DFT results

Formula  Theory  Remark  Result
two-layer HfGeTe  r2SCAN+rVV10  this method failed a lab check: work of separation  separation work 0.429 J m-2
tetragonal HfSiS (001)/CdSb-type ZnAs (100) stack  r2SCAN+rVV10  this method failed a lab check: work of separation  interface separation energy 0.25 J m-2
monoclinic In2Ge2O7 (010)/rhombohedral Ga2O3 (0001) stack  r2SCAN+rVV10  -  interface separation energy 1.90 J m-2; shortest interatomic distance across the interface 1.85 Å; interface dipole barrier 0.25 eV
cubic Rb2S (110)/tetragonal BiOF (001) stack  r2SCAN+rVV10  -  interface separation energy 0.50 J m-2; shortest interatomic distance across the interface 2.61 Å; interface dipole barrier -1.65 eV
Pm-3m NiAl(111) on Cmcm Y3Ge4(001)  r2SCAN+rVV10  -  interface separation energy 2.74 J m-2; shortest interatomic distance across the interface 2.30 Å; junction contact potential 1.44 eV
PbF2 (110) with a Pb (111) overlayer  r2SCAN+rVV10  this method failed a lab check: a work of adhesion's change between two substrates  work of interfacial separation per unit area 0.31 J m-2; W_adh (upper limit 2 × metal surface energy) 0.31 J m-2; contact angle θ 110 degrees
I4/mcm CuAl2(110) on R-3 CaSnO3(0001)  r2SCAN+rVV10  this method failed a lab check: work of separation  interface separation energy 0.92 J m-2
P21 Te2O5(001) on Pnnm In4Te3(100)  r2SCAN+rVV10  -  interface separation energy 0.97 J m-2; shortest interatomic distance across the interface 2.09 Å; interface dipole barrier 1.60 eV
Ru(0001) on Ru-ended RuSi(111) (caesium chloride structure)  r2SCAN+rVV10  -  work of interfacial separation per unit area 4.23 J m-2; W_adh (upper limit 2 × metal surface energy) 4.23 J m-2; contact angle θ 72 degrees; film–substrate separation 2.06 Å
KCl (110) with a Be (0001) overlayer  r2SCAN+rVV10  this method failed a lab check: a work of adhesion's change between two substrates  work of interfacial separation per unit area 0.31 J m-2; W_adh (upper limit 2 × metal surface energy) 0.31 J m-2; contact angle θ 148 degrees
Pmmn CuTe(001) on P6/mmm TaB2(10-11)  r2SCAN+rVV10  -  interface separation energy 0.67 J m-2; shortest interatomic distance across the interface 2.38 Å; junction contact potential 0.23 eV
tetragonal WSi2 (001)/hexagonal BaNiO3 (11-20) stack  r2SCAN+rVV10  this method failed a lab check: work of separation  interface separation energy 3.14 J m-2
P42/n Ag4SiO4(110) on P212121 Ag2SiO3(010)  r2SCAN+rVV10  -  interface separation energy 1.22 J m-2; shortest interatomic distance across the interface 2.15 Å; interface dipole barrier -1.21 eV
hexagonal C (0001)/AlB2-type YSi2 (10-10) stack  r2SCAN+rVV10  -  interface separation energy 0.31 J m-2; shortest interatomic distance across the interface 3.43 Å; junction contact potential -0.13 eV
R-3c AlF3(01-12) on R-3m BaSiF6(10-10)  r2SCAN+rVV10  -  interface separation energy 0.69 J m-2; shortest interatomic distance across the interface 1.85 Å; interface dipole barrier 1.88 eV
tetragonal Bi2O2Se (103)/M-LiTa3O8 (11-1) stack  r2SCAN+rVV10  -  interface separation energy 1.27 J m-2; shortest interatomic distance across the interface 1.89 Å; interface dipole barrier -1.42 eV
Ni(001) on ZnF2(100) (rutile structure)  r2SCAN+rVV10  this method failed a lab check: a work of adhesion's change between two substrates  work of interfacial separation per unit area 1.14 J m-2; W_adh (upper limit 2 × metal surface energy) 1.14 J m-2; contact angle θ 127 degrees
cubic TiN (100)/orthorhombic BaZnOS (010) stack  r2SCAN+rVV10  this method failed a lab check: work of separation  interface separation energy 0.55 J m-2
L12 VRh3 (110)/cubic BaF2 (111) stack  r2SCAN+rVV10  this method failed a lab check: work of separation  interface separation energy 1.06 J m-2
hexagonal Ti (0001)/hexagonal NiSb (10-10) stack  r2SCAN+rVV10  -  interface separation energy 2.99 J m-2; shortest interatomic distance across the interface 2.46 Å; junction contact potential -0.09 eV
hexagonal AuSn (10-11)/tetragonal CuAlSe2 (110) stack  r2SCAN+rVV10  this method failed a lab check: work of separation  interface separation energy 0.79 J m-2
cubic NiAl (111)/orthorhombic TaVO5 (010) stack  r2SCAN+rVV10  this method failed a lab check: work of separation  interface separation energy 1.62 J m-2
tetragonal Ni2B (110)/orthorhombic NiGe (001) stack  r2SCAN+rVV10  -  interface separation energy 3.62 J m-2; shortest interatomic distance across the interface 2.27 Å; junction contact potential 0.18 eV
SnO2 (101) with an Ir (111) overlayer  r2SCAN+rVV10  this method failed a lab check: a work of adhesion's change between two substrates  work of interfacial separation per unit area 2.09 J m-2; W_adh (upper limit 2 × metal surface energy) 2.09 J m-2; contact angle θ 106 degrees
α-Ti3AlC2 (0001)/zircon-type GdVO4 (110) stack  r2SCAN+rVV10  this method failed a lab check: work of separation  interface separation energy 2.80 J m-2
hexagonal MoSe2 (0001)/orthorhombic LiC (101) stack  r2SCAN+rVV10  -  interface separation energy 0.27 J m-2; shortest interatomic distance across the interface 2.98 Å; interface dipole barrier -0.05 eV
orthorhombic Hf3AlN (001)/monoclinic ZrTe3 (001) stack  r2SCAN+rVV10  -  interface separation energy 2.31 J m-2; shortest interatomic distance across the interface 2.80 Å; junction contact potential -1.26 eV
cubic AgCl (110)/cubic La2O3 (110) stack  r2SCAN+rVV10  -  interface separation energy 1.04 J m-2; shortest interatomic distance across the interface 2.13 Å; interface dipole barrier 2.59 eV
monoclinic SrSiO3 (11-1)/monoclinic As2Se3 (010) stack  r2SCAN+rVV10  -  interface separation energy 0.28 J m-2; shortest interatomic distance across the interface 2.07 Å; interface dipole barrier -0.29 eV
C15 LuIr2 (111)/fcc Pd (111) stack  r2SCAN+rVV10  -  interface separation energy 4.50 J m-2; shortest interatomic distance across the interface 2.43 Å; junction contact potential -1.35 eV
trigonal Ni2In3 (0001)/hexagonal Na3As (0001) stack  r2SCAN+rVV10  this method failed a lab check: work of separation  interface separation energy 0.83 J m-2
orthorhombic PbZrO3 (100)/monoclinic BiSe2 (100) stack  r2SCAN+rVV10  -  interface separation energy 0.95 J m-2; shortest interatomic distance across the interface 2.26 Å; interface dipole barrier -1.97 eV